Computed values

r2SCAN on r2SCAN+rVV10 geometries gives a surface In atom (bonded to 5 O; 1.5 Å below the adsorbate-free surface's top heavy atom) beside the adsorbed product of the step O-InMe2* + H2O2 → O-InMe(OMe)* + H2O (earlier: InMe3 binds at O-H and loses Me as CH4) on In2O3(111) (bixbyite, hydroxylated, bridging OH: 3.4 nm⁻²) (coverage 0.56 per nm²) (remark: the product may have lower forms) an initial-state Bader charge of In (no core hole) of 1.88 e and an In Bader charge (core-hole state, incl. hole charge) of 2.28 e. harmonic transition-state theory on r2SCAN+rVV10//rev-vdW-DF2 predicts that the reaction HCOOH* → HCOO* + H* on Ir(111) precovered with 3.1 acac per nm² (1.61 nm² cell, acac: acetylacetonate) (remark: the same calculation in rev-vdW-DF2 missed its lab check on clean surfaces' barriers; the layer has a lower arrangement that the search missed; counts from the reactant's rearranged layer; the top may be too high, as its layer is in a higher form than the reactant's; the search may have missed a lower arrangement of the layer; any barrier to entering the layer is left out) has a log10 of the probability of reaction per impinging gas molecule at 300 °C, provided the layer does not block it of -2.1. harmonic transition-state theory on r2SCAN+rVV10//rev-vdW-DF2 gives the elementary step SiHCl3* → SiHCl2* + Cl* on the Si termination of TaSi2(10-12) at 6.5 nm⁻² I precoverage (1.53 nm² cell) (remark: the same calculation in rev-vdW-DF2 missed its lab check on clean surfaces' barriers; the surface itself rearranges; the layer rearranges into a higher form than its reference, and a lower one may exist; an adsorbed state may be short-lived; the search may have missed a lower arrangement of the layer) a log10 of the backward rate constant in site⁻¹ s⁻¹ at 300 °C and unit coverages of -6.4. r²SCAN gives Sb_N in w-aluminium nitride (net spin 1 μB at charge +1 and 0 μB at charge 0) (remark: such energies were too low in their lab check) a vertical emission energy for radiative electron capture at charge state +1 of 2.66 eV, a vertical photoionisation energy for electron release from charge state 0 of 4.06 eV, a vertical emission energy for radiative hole capture at charge state 0 of 0.85 eV and a vertical optical ionization energy, hole to the valence band, initial charge state +1 of 2.25 eV.